## GaPSeS3 (P21/c, #14)
r²SCAN+rVV10 results
average electron effective mass: 1.21 m0

## CuPt2S4 (P2/m, #10)
r2SCAN meta-GGA results
average electron effective mass: 0.32 m0

## TlAsO4 (I-4)
r2SCAN meta-GGA results
average electron effective mass: 0.53 m0

## dirubidium peroxide (Immm, #71)
r2SCAN meta-GGA results
average electron effective mass: 0.71 m0

## CsYHgSe3 (Cmcm, #63)
r²SCAN+rVV10 results
average electron effective mass: 0.30 m0

## YIn(AsO4)2 (I-4m2)
r2SCAN meta-GGA results
average electron effective mass: 0.38 m0

## CsKO (C2/m, #12)
r2SCAN meta-GGA results
average electron effective mass: 0.43 m0

## NaMgBi (P4/nmm, #129)
r²SCAN+rVV10 results
average electron effective mass: 0.08 m0

## Ga3O3(AsO4) (R3m, #160)
r2SCAN meta-GGA results
average electron effective mass: 0.31 m0

## orthorhombic cadmium metastannate
r2SCAN meta-GGA results
average electron effective mass: 0.20 m0

## dipotassium cyanamide (C2/m, #12)
r²SCAN+rVV10 results
average electron effective mass: 0.71 m0

## ordered Ga0.5Al1.5O3 (R3, #146)
r2SCAN meta-GGA results
average electron effective mass: 0.41 m0

## Ba2TaSbO6 (R3, #146)
r2SCAN meta-GGA results
average electron effective mass: 1.32 m0

## Si7AsH7 (P1, #1)
r²SCAN+rVV10 results
average electron effective mass: 0.49 m0

## BaAg2Se2 (P63/mmc, #194)
r²SCAN+rVV10 results
average electron effective mass: 0.17 m0

## Cu2ZrSeS2 (Pmma, #51)
r2SCAN meta-GGA results
average electron effective mass: 0.46 m0

## BaZr2SnO6 (R3m, #160)
r²SCAN+rVV10 results
average electron effective mass: 0.99 m0

## Sn2Te3I4 (P-3m1, #164)
r2SCAN meta-GGA results
average electron effective mass: 0.31 m0

## CuGaSi2As4 (I-42m, #121)
r2SCAN meta-GGA results
average electron effective mass: 0.18 m0

## PdSeBr2 (P-1, #2)
r²SCAN+rVV10 results
average electron effective mass: 0.72 m0

## Bi2Mn2Te5 (P-3m1, #164)
r²SCAN+rVV10 results
average electron effective mass: 0.31 m0

## HgTaO3 (P-31m, #162)
r2SCAN meta-GGA results
average electron effective mass: 0.96 m0

## Sr2YH7 (Immm, #71)
r2SCAN meta-GGA results
average electron effective mass: 0.88 m0

## ScSI (Pmmn)
r2SCAN meta-GGA results
average electron effective mass: 2.18 m0